amorphous In-Zn-O with In:Zn = 1:2, O atom (neighbours Zn at 1.88 Å (which has 4 O), Zn at 2.04 Å (4 O), In at 2.24 Å (6 O), In at 2.30 Å (5 O); 2.37 Å from the defect) at interstitial H (charge -1; as H on metal; nearest metals Zn at 1.6 Å, In at 1.8 Å, Zn at 2.4 Å, Zn at 2.9 Å and Zn at 3.1 Å) / r2SCAN (remark: not checked against measurements; a learned potential made the glass; usually not the lowest form at this charge; without the cell's charged background, about 0.2 eV higher per unit of positive charge; with the core hole its sign may differ) / initial-state O 1s binding-energy shift (relative to its element's mean in the defect-free film) -0.42 eV / initial-state O 1s binding-energy shift (relative to the same atom without the defect) -0.40 eV